Calculated properties

compound & system & theory & shortest Mo-Cu distance from the solute [Å] & Bader charge of the Mo solute [e] & Hirshfeld magnetic moment of the Mo solute [μB] & Voronoi volume of the Mo solute [Å³] \\
\hline
Mo at the Σ11 (113)[1-10] symmetric tilt grain boundary in fcc Cu & most stable site, one solute atom per 0.85 nm² & r2SCAN meta-GGA & 2.57 & 0.58 & 0.63 & 12.8 \\